Computed values

At the AM05 level, Ru substituting for Nb in LiNbO2 in P63/mmc (1 in 8) (remark: doubtful: it includes the strain energy of another functional's geometry) shows an energy of substitution of 5.2 eV.